DFT results

1. triclinic Gd$_{3}$CuO$_{6}$ (P-1, No. 2): r²SCAN+U, under hydrostatic pressure hydrostatic bulk modulus 130 GPa
2. MnAl2O4 spinel (Fd-3m): r²SCAN+U, under hydrostatic pressure hydrostatic bulk modulus 199 GPa
3. chalcopyrite ZnSiSb$_{2}$: r²SCAN, under hydrostatic pressure hydrostatic bulk modulus 57 GPa
4. chalcopyrite cadmium silicon diphosphide: r²SCAN, under hydrostatic pressure hydrostatic bulk modulus 83 GPa
5. tetragonal MgFe$_{47}$Ge$_{16}$ (I4/mmm, No. 139): r²SCAN, under hydrostatic pressure hydrostatic bulk modulus 158 GPa
6. tetragonal SrCuF$_{4}$ (I4/mcm, No. 140): r²SCAN+U, under hydrostatic pressure hydrostatic bulk modulus 74 GPa
7. wurtsalt ZnZrN$_{2}$: r²SCAN, under hydrostatic pressure hydrostatic bulk modulus 193 GPa